Task: estimate the r2SCAN-L result for zirconium nitride (Zr3N) (space group R-3c).
Answer: theoretical density 6.55 g/cm3 and electronic DOS g(E_F) 0.84 per eV per atom

Q: What does r2SCAN, without spin-orbit coupling, over all directions give for calcium cadmium oxide (CaCd4O5) (space group P-6m2)?
A: The electron band mass is 0.20 m0.

Task: estimate the r²SCAN result for the dilute limit of Sc doping in GeSi3Ti2 (space group Pmmn).
Answer: solution energy of Sc relative to its pure element -1.60 eV, Sc solution enthalpy at saturation 0.19 eV and ΔV_rel(Sc) 5.6 Å^3

Task: estimate the the study of doping limits (r2SCAN+rVV10, against HSE06's band edges) result for wurtzite CdTe (space group P63mc).
Answer: depth of the n-type pinning level below the bottom of the conduction band -0.24 eV and p-type dopability limit above the valence band edge -0.37 eV